Calculated properties

Task: estimate the r2SCAN0 result for Zn3MoN4 in Pmn21 (-3% biaxial strain in the (001) plane).
Answer: calculated Eg^dir 4.522 eV

Q: What does PBEsol give for LuScCu4O8 in I-4?
A: The E_form is -1.7 eV atom⁻¹.